First-principles data

r²SCAN0 gives orthorhombic silicon diselenide (at 2 GPa) a calculated minimum direct band gap of 3.672 eV. SevenNet-l3i5 (machine-learned potential) gives ZnHgCd4Te6 (space group P3m1, no. 156) a lowest zone-center optical phonon frequency (negative if imaginary) of 17.10 1/cm. SevenNet-l3i5 (machine-learned potential) predicts that In5CuY (space group P4/mmm, no. 123) has a lowest zone-center optical phonon frequency (negative if imaginary) of 46.83 1/cm. GW (G₀W₀@HSE06) gives FeSi2 (space group P42/mnm) a calculated minimum direct band gap of 1.527 eV. As measured, FeSi2 (Cmce) has a smallest direct gap of 0.83 eV. HSE06+D3(BJ) predicts that TaNSe (space group R-3m, no. 166) (on the lattice of TaNS) has a calculated energy band gap of 0.5 eV. HSE06 predicts that Al4MgAgLa (space group P4/mmm, no. 123) has a formation energy of -0.2 eV per atom. TASK gives Ga2La2O2Se3S (space group Pmc21, no. 26) a calculated energy band gap of 2.7 eV. r2SCAN gives Sn2Ir2Cd (space group P-3m1, no. 164) a lattice constant a of 4.515 Å, a cell parameter along the c axis of 5.490 Å, a theoretical density of 12.58 g/cm³, a mean NN distance of 2.687 Å, a distance from iridium to the closest atom in its first coordination shell of 2.662 Å and a longest center-to-vertex distance in the Ir coordination polyhedron of 2.829 Å.